Simulation summary

formula & symmetry & case & theory & remark & result \\
\hline
the reaction Ti(CH3)Cl3* + AlI2* → Ti(CH3)Cl2* + AlClI2* on Al-terminated Al3Ti(110) & - & - & harmonic transition-state theory on RPBE//rev-vdW-DF2 & - & log10 of the forward rate constant in s⁻¹ (200 °C, per site at unit coverages) 7.4; log10 of the forward rate constant in s⁻¹ (300 °C, per site at unit coverages) 8.3; log10 of the forward rate constant in s⁻¹ (400 °C, per site at unit coverages) 9.0; log10 of the backward rate constant in s⁻¹ (300 °C, per site at unit coverages) 9.6 \\
antiparallel bilayer of GaSe-type InS on SnSe2 sliding from AbC AccA to AbC BaaB stacking & - & stacking sequence read from the bottom up, capital letters denote anions, lattice-matched by strain & DFT (LDA) & not checked against measurements; the LDA lacks long-range dispersion & interlayer binding energy (in AbC AccA stacking) 10.44 meV/Å² \\
monoclinic gallium(III) oxide & - & $\mathrm{Ir_{Ga}}$, charge +1, spin 1/2, on the Ga site with 6 O at a mean 2.00 Å, about Cs symmetry, nucleus: O with 3 Ga at 1.91 to 2.14 Å and 1 Ir at 1.99 Å, 1.99 Å from the atom with the most spin & PBEsol on HSE06 geometries & - & isotropic ¹⁷O hyperfine coupling a -0.95 MHz; axial ¹⁷O hyperfine coupling b (A∥ = a + 2b) -5.32 MHz; quadrupole coupling eQVzz/h of ¹⁷O 3.36 MHz; net spin on the atom (in its Voronoi cell) 0.034 electrons \\
La on Si's site near the interface of SiO2 on the polar faces of 4H-SiC & - & 0.9 Å into the 4H-SiC from interface 2, the C face, (000-1), of 4H-SiC against SiO2, at a site bonded to 4 C & hybrid DFT (HSE06) & one site in one model & net spin moment (charge state +1) 0.00 μB; length of the La atom's shortest bond, to C (charge state +1) 2.310 Å; intrinsic atomic orbital (IAO) charge of the La atom (charge state +1) 0.70 e \\
H interstitial near SiO$_{2}$ on both polar faces of Al$_{0.25}$Ga$_{0.75}$N & - & 1.5 Å into the amorphous SiO2 from interface 1, the metal face, (0001), of Al0.25Ga0.75N against SiO2, bonded to 1 N at charge +1, bonded to 1 Al at charge -1, Fermi level at the VBM of Al0.25Ga0.75N, against H2 molecules & DFT (r2SCAN) & one site in one model; its depth differs with its charge; not checked against measurements & formation energy (charge +1) -1.25 eV \\
aluminum nitride (AlN) & P6$_{3}$mc & ordered alloy with Si on 1 of 8 N sites, WZ structure, P3m1 Al$_{8}$N$_{7}$Si cell, charge state q = 0 & DFT (r2SCAN) & - & mean lattice constant a (of the host's cell) 3.205 Å; mean lattice constant c (of the host's cell) 5.199 Å; magnetic moment of Si 0.19 μB \\
solid Ti(C13H19)2 (C13H19 has SMILES C=C(C)[CH-]C1=CCC2CC1C2(C)C) & - & molecular crystal, P212121, Z = 8 (primitive cell) & r2SCAN-D4//rev-vdW-DF2 & the same calculation in rev-vdW-DF2 missed its lab check on differences between like compounds & static sublimation energy (no vibrations) 116.8 kJ/mol; sublimation enthalpy at 298 K (estimated as the static energy minus 2RT) 111.8 kJ/mol; D4 dispersion part of the static sublimation energy 88.9 kJ/mol \\
an O vacancy holding one H in amorphous In-Hf oxide (In:Hf = 5:1) & - & mean over sites, Fermi level at the conduction band minimum, against ½O2 and ½H2 & HSE06 (relaxed in HSE06) & a learned potential made the glass; not checked against measurements & formation energy (charge +1) 3.03 eV \\